According to PET-MAD-S 1.6+D3(BJ) (machine-learned potential), RuAsP in Pmn2$_1$ (uniaxially strained by -0.75% along [001]) has an E(ε) − E(0) of 0.944 meV per atom and a uniaxial stress σ (positive in tension) of -2.681 GPa.